First-principles data

- B8Ti3Zr [P6/mmm, No. 191]: PET-OMat-S (machine-learned potential) incompressibility 243 GPa
- MoCrSi2 [P21]: PET-OMat-S (machine-learned potential) incompressibility 186 GPa
- CaLa3In4 [I4mm]: PET-OMat-S (machine-learned potential) incompressibility 43 GPa
- AsGaIn2P2 [Cm, No. 8]: PET-OMAD-S (machine-learned potential) incompressibility 63 GPa
- GaInO3 [R3c, No. 161]: MACE-MPA-0+D3(BJ) (machine-learned potential) incompressibility 171 GPa
- MoN2Ta [Pmm2, No. 25]: GGA-PBE incompressibility 338 GPa
- Fe3Ru [Pm-3m, No. 221]: GGA-PBEsol (remark: doubtful) incompressibility 322 GPa
- S3SeSn2 [R-3m, No. 166]: GGA-PBEsol incompressibility 40 GPa